* free pair of neutral magnesium and antimony atoms, lowest-energy state found, with respect to the isolated atoms: scalar-relativistic PBE0 (remark: not checked against measurements) two-body interaction energy at 2 Å separation 2.126 eV, two-body interaction energy at 2.2 Å separation 0.523 eV, two-body interaction energy at 2.4 Å separation -0.134 eV, two-body interaction energy at 2.6 Å separation -0.486 eV
* Si-I, H_i–F_i center, most stable geometry for each charge state: r²SCAN relaxation volume ΔV_rel of the 0 charge state 15.3 Å3, formation energy sensitivity to equibiaxial tensile strain in the (001) plane for the defect with charge 0, ∂E_form/∂ε -117 meV/%, lowest slope of formation energy vs. tensile strain among defect orientations, uniaxial stress along [110], charge 0 -95 meV/%, dE_f/dε for uniaxial stress ∥ [110] (ε > 0 in tension, q = 0, max. over orientations) -15 meV/%
* tetragonal polymorph of Hf0.5Zr0.5O2 (P42/nmc) with titanium replacing 12.5% of the host cations, epitaxially strained to the (001) plane of the polar phase at 0% biaxial strain, in its own lowest-energy orientation, single Hf14Zr14Ti4O64 SQS: r2SCAN+rVV10 (remark: this method missed its lab check; the tetragonal cell is distorted, and is tetragonal only on average) mean static dielectric constant at fixed strain 40.0, strain-clamped static relative permittivity normal to the film, fourfold axis perpendicular to the film normal 51.1, smallest eigenvalue of the static εr tensor at zero strain change 18.7, intermediate principal clamped static permittivity ε^S 46.2, largest principal static dielectric constant at fixed strain 54.9
* amorphous In-Ga-Zn oxide (In:Ga:Zn = 2:1:1), Ga atom (neighbours O at 1.85, 1.87, 1.89 and 2.08 Å; H at 1.76 Å; nearest metal In at 3.12 Å; 1.76 Å from the defect) at interstitial H (charge -1; as H on metal; nearest metals Ga at 1.8 Å, In at 2.1 Å, Zn at 2.6 Å, Zn at 2.7 Å and In at 3.0 Å): r2SCAN ΔSCF (remark: not checked against measurements; a learned potential made the glass; usually not the lowest form at this charge; without the cell's charged background, about 0.2 eV higher per unit of positive charge) ΔBE(Ga 2p) relative to the Ga mean in the defect-free film -0.23 eV
* capacitor at V = 0 (film: wurtzite GaN (0001), both electrodes: ZrN (111) with Zr termination), single-domain film of 8 cation layers, sharp interfaces, rocksalt ZrN electrodes strained to the film lattice: RPBE on r2SCAN+rVV10 geometries (remark: not checked against measurements; carriers spilled into the film in r2SCAN+rVV10, so barriers and fields reflect a pinned band edge, not the interface) out-of-plane electric field Ez inside the film (negative if antiparallel to P) 8.6 MV/cm
* gaseous Zn(OPh), name: (phenoxo)zinc: ωB97M-V//ωB97X-D3(BJ) (remark: not checked against measurements; a ground state's spin is unsure) adiabatic ionisation energy 7.51 eV
* an O vacancy holding one H in amorphous InGaZnO4 of low density (4.75 g/cm³): DD-PBE0 (remark: a learned potential made the glass; not checked against measurements) standard deviation over sites of the lowest single-hop barrier, charge +1, from H on metal to a hydroxyl 0.39 eV, SD over sites of the lowest one-hop barrier, H moving among the metal atoms, q = +1 0.67 eV
* h-BN (P63/mmc, #194), P_i center, atoms exchanged with reservoirs of the pure elements: HSE06 (remark: a lower state may be missing; not checked against measurements) formation energy in the -1 charge state with the Fermi level at the valence band maximum 8.65 eV, formation energy in the -2 charge state with the Fermi level at the valence band maximum 13.57 eV
* layer of Ta adatoms on the Al-terminated (110) surface of Al3Ta, surface cell area 1.4 nm²: rev-vdW-DF2 (remark: the surface itself rearranges) eΦ at an adsorbate coverage of 17.9 per nm² 4.11 eV, q_Bader per adsorbate (average, 17.9 nm⁻²) -0.14 e
* the asymmetric 68° grain boundary (-2 1 1 3)/(-2 1 1 -8) in hcp Ru: r²SCAN excess volume per unit area 0.30 angstrom, smallest distance between two Ru atoms 2.30 angstrom
* gas-phase dissociative ionization e⁻ + SnMe(OH) → Sn(OH)⁺ + CH3 + 2 e⁻: r2SCAN-D4//ωB97X-D3(BJ) (remark: not checked against measurements) reaction threshold energy from thermochemistry at 0 K 9.07 eV
* alpha-quartz SiO2 (P3221, #154), F_i–C_O center, charge 0, spin 1/2, about C1 symmetry, nucleus: O with 2 Si at 1.61 to 1.62 Å, 2.79 Å from the atom with the most spin: HSE06 ¹⁷O A_iso -4.74 MHz, b(¹⁷O) in A∥ = a + 2b -2.99 MHz, CQ(¹⁷O) -5.33 MHz, EFG asymmetry (Vxx − Vyy)/Vzz 0.26, Voronoi atomic spin population ρ 0.017 electrons, atomic s spin population ρs (PAW sphere) 0.001 electrons
* NiSi thermal ALD (Ni(Me-amd)2/purge/SiH3N(CH3)2/purge) on NiSi(111) with mixed Ni/Si termination, doses: 10 Pa for 2 s then 100 Pa for 10 s, with 5 s purges, Me-amd: N,N'-dimethylacetamidinate: a mean-field microkinetic model on optB88-vdW//rev-vdW-DF2 (worse than guessing on published processes) (remark: this model missed its lab check; growth from the precursor alone may be false; the precursor already loosens a ligand as it lands; the model has no sink for the precursor's carbon, so any that stays limits growth; saturation is unsure, as dense layers rebuild the surface; no growth of NiSi, with solid C favoured; that may be false, as this functional puts deposition too far uphill) net growth per cycle (GPC) of Ni at 100 °C 0.00 atoms/nm², net growth per cycle (GPC) of Si at 100 °C 0.00 atoms/nm²
* MoSi2 (I4/mmm), free-standing 0.68 nm thick (110) film, 3 atomic layers, with 5.6 O atoms/nm² adsorbed in an ordered layer on the top face, 300 K, current along [1-1-1]: r²SCAN (remark: not checked against measurements) ballistic-limit G/W (chemical potential shift Δμ = -0.2 eV) 3.48 G₀/nm, ballistic-limit G/W (chemical potential shift Δμ = -0.1 eV) 3.04 G₀/nm, ballistic-limit G/W (chemical potential shift Δμ = +0.1 eV) 3.54 G₀/nm, ballistic-limit G/W (chemical potential shift Δμ = +0.2 eV) 3.89 G₀/nm
* monoclinic HfO2, C_O center, 3-fold O site, q = -2, 1e20 cm⁻³ defects, no phonon-carrier scattering, isotropic average: HSE06 (partly with r2SCAN force constants) + T-matrix and Boltzmann transport (remark: the same calculation in r2SCAN missed its lab check on dopants that give free carriers; the defect's scattering is probably a little low; the host's anharmonic force constants fit less well than usual) phonon thermal conductivity degradation (T = 300 K) 16 %, defect-induced thermal resistivity at 300 K 15 m K/kW
* Cu2O(100) model of the Cu native oxide, with 5.6 bridging OH sites per nm², reaction [C2H5O]* + Hf(NMe2)4 → NMe2* + [C2H5O]Hf(NMe2)3 (Hf(NMe2)4 = tetrakis(dimethylamido)hafnium) at a full inhibitor layer of ethanol (bound by EtOH + OH* → C2H5O* + H2O; 5.6 per nm²), 1.43 nm² supercell: HSE06-D3(BJ)//r2SCAN+rVV10 (remark: not checked against measurements; a higher saddle may lie on the way; from a constrained structure, not a true saddle) energy of the transition state with respect to the separated reactants 1.76 eV, ETS − EIS, with the adsorbed state as initial state (IS) 2.40 eV
* one Sr atom on free-standing monolayer 1H-TaS2 with two S vacancies, one in each face and as close as they can be, at the transition state for passing through: rev-vdW-DF2 distance from the sheet's mid-plane 0.04 angstrom, QTAIM charge of Sr 1.30 e, Hirshfeld spin moment of Sr 0.00 μB, total magnetisation 0 μB, minimum Sr–S distance 2.78 angstrom, minimum Sr–Ta distance 3.13 angstrom
* an O vacancy in amorphous In-Ga-Zn oxide (In:Ga:Zn = 3:1:2), 168-atom sample no. 2: HISS + transition-state theory with r2SCAN prefactors (remark: a learned potential made the glass; not checked against measurements) log10 of the defect diffusivity in cm²/s, charge +2, 100 °C -18.9, log10 of the defect diffusivity in cm²/s, charge +2, 200 °C -15.2, log10 of the defect diffusivity in cm²/s, charge +2, 300 °C -12.8, log10 of the defect diffusivity in cm²/s, charge +2, 400 °C -11.2
* amorphous In-Ga-Zn oxide (In:Ga:Zn = 2:2:1), In atom (neighbours O at 2.10, 2.11, 2.15, 2.16, 2.29 and 2.41 Å; nearest metal In at 3.15 Å), defect-free, quenched sample 8: r2SCAN ΔSCF (remark: not checked against measurements; a learned potential made the glass) ΔBE(In 3d) relative to the In mean in the defect-free film -0.20 eV
* bare (110) face of RuAl, S atom (bonded to H and C, and to 2 Ru of the surface) of intact adsorbed MeSH, 1.00 nm⁻² coverage: PBEsol ΔSCF on r2SCAN+rVV10 geometries (remark: its lab check passed, but had no case like this; at best metastable, as a reacted form is lower) S 2p3/2 core-level binding energy relative to EF (calibrated against one experimental peak) 164.20 eV
* bare NiAl(110), reaction MoO2Cl2 → MoOCl2* + O*, 0.92 nm² cell: RPBE//r2SCAN+rVV10 (remark: r2SCAN+rVV10 missed its lab check on barriers; other bonds change too) energy of the transition state with respect to the separated reactants -0.12 eV
* B4 ZnO, V_Zn center, M_tot = 1 μ_B at q = -1, M_tot = 0 μ_B at q = -2: HISS + one-dimensional multiphonon theory with HSE06 coupling (remark: such values missed their lab check badly, and real capture can be far faster) σn(T = 300 K) for direct multiphonon capture of an electron at a defect of charge -1 1.8e-19 cm²
* Hf(NEtMe)4 adsorbed on amorphous Al2O3 with 7.2 F per nm², associative (non-dissociative) adsorption at 0.45 nm⁻²: ωB97M-V//r2SCAN+rVV10 (remark: not checked against measurements; one small patch, and a learned potential made the glass; the surface is metastable, as it has a lower form; a bond of the surface opens) electronic adsorption energy ΔE_ads, exothermic negative -2.98 eV
* face-centered cubic Pt, diffusion of the Cu_Pt-V_Pt complex, path: the lowest for long-range travel: GGA-PBEsol (remark: a rival form or path lies close; this method missed its lab check) lowest principal value of the elastic dipole difference, saddle point minus orientation-averaged ground state (positive = expansive) 0.0 eV, middle principal value of the elastic dipole difference between the transition state and the orientational average of the ground state, positive for expansion 1.3 eV, maximum eigenvalue of the elastic dipole difference P_saddle − ⟨Pgs⟩, with ⟨ ⟩ the average over orientations (positive = expansive) 9.6 eV